Simulation summary

solid Si4O4Cl8 (SMILES Cl[Si]1(Cl)O[Si](Cl)(Cl)O[Si](Cl)(Cl)O[Si](Cl)(Cl)O1) (molecular crystal, space group P-1, 1 formula unit per primitive cell) was studied in rev-vdW-DF2 (remark: this method missed its lab check on differences between like compounds), where its ZPE(gas) − ZPE(crystal) equals -2.1 kJ mol⁻¹.
solid Sn(C4H10Se)2Cl4 (C4H10Se has SMILES CC[Se]CC) (molecular crystal, SG P21/c, 2 f.u./primitive cell) was studied in rev-vdW-DF2 (remark: this method missed its lab check on differences between like compounds), where its ZPE(gas) − ZPE(crystal) equals -3.9 kJ mol⁻¹.
solid Ru(C6H8)(C6H6) (C6H8 has SMILES C1=CCCC=C1) (molecules packed in space group P212121, Z(primitive) = 4) was studied in rev-vdW-DF2 (remark: this method missed its lab check on differences between like compounds), where its ZPE(gas) − ZPE(crystal) equals -3.6 kJ mol⁻¹.
solid Zr(C4H9Se)2(C5H5)2 (C4H9Se has SMILES CC(C)(C)[Se-]) (molecules packed in space group P41212, Z(primitive) = 4) was studied in rev-vdW-DF2 (remark: this method missed its lab check on differences between like compounds), where its ZPE(gas) − ZPE(crystal) equals -4.5 kJ mol⁻¹.